Calculations on the exchange reaction NbF5(g) + SiH2Cl2(g) → NbHF4(g) + SiHCl2F(g) with PBE0-D3(BJ)//ωB97X-D3(BJ) (remark: not checked against measurements) yield a reaction enthalpy at 298 K of 20.2 kJ/mol.
Calculations on the gas-phase reaction Sc(OMe)3 → ScH(OMe)2 + HCHO with ωB97M(2)//PBE0-D3(BJ) (remark: not checked against measurements) yield a reaction enthalpy at 298 K of 265.1 kJ/mol.
Calculations on the gas-phase reaction Cu(acac)2 → Cu(acac) + acac (acac: acetylacetonate) with r2SCAN+rVV10//PBE0-D3(BJ) (remark: not checked against measurements) yield a reaction enthalpy at 298 K of 334.8 kJ/mol.
Calculations on the gas-phase reaction cyclo[C(CO)CHCHCHCH] → cyclo[CCHCHCHCH] + CO with optB88-vdW//PBE0-D3(BJ) (remark: not checked against measurements) yield a reaction enthalpy at 298 K of 349.8 kJ/mol.